DFT results

When Cm4SiS3 [#139] is calculated with r2SCAN meta-GGA, the worst-axis ρ0λ is 27.4 ×10⁻¹⁶ Ω m².
We ran r2SCAN meta-GGA on As4Hf2NiPd3Ti [#6] and found that its worst-axis ρ0λ is 239 ×10⁻¹⁶ Ω m².
We ran r2SCAN meta-GGA on LaMn2Si2 [#139] and found that its worst-axis ρ0λ is 27.2 ×10⁻¹⁶ Ω m².
We ran r2SCAN meta-GGA on Ag9Mg3Y2 [#21] and found that its worst-axis ρ0λ is 17.2 ×10⁻¹⁶ Ω m².